{"formula": "oxidative attack of H2O2 on the Si–Si bond of the SiGeSn model cluster Si(SiH3)(SnH3)(OH)-SiH3 in aqueous solution", "case": "oxidation by a one-step mechanism, 1 mol dm⁻³ etchant, 3 explicit water molecules added", "xc": "ωB97M-V/SMD//B3LYP-D4", "remark": "this method missed its lab check; the change with temperature is unreliable; a lower path may exist; probably too high, as this functional overestimates saddles with a long O-O bond", "free energy of activation ΔG_act (80 °C, max. rise from reactants or any prior minimum) [kJ mol⁻¹]": 151.8, "log10(k_Eyring/s⁻¹) per bond at 80 °C with 1 mol/L etchant": -9.6}
{"formula": "the aqueous cleavage of the Ge-O bond of Ge(OH)3-OGe(OH)3 (a cluster model of GeO2) by H2PO4⁻", "case": "3 further explicit waters, etchant at 1 mol/L, associative path", "xc": "ωB97M-V/SMD//B3LYP-D4", "remark": "this method missed its lab check; the change with temperature is unreliable", "free energy of activation ΔG_act (80 °C, max. rise from reactants or any prior minimum) [kJ mol⁻¹]": 37.4, "log10(k_Eyring/s⁻¹) per bond at 80 °C with 1 mol/L etchant": 7.3, "free energy of activation ΔG_act (160 °C, max. rise from reactants or any prior minimum) [kJ mol⁻¹]": 56.4, "log10(k_Eyring/s⁻¹) per bond at 160 °C with 1 mol/L etchant": 6.2}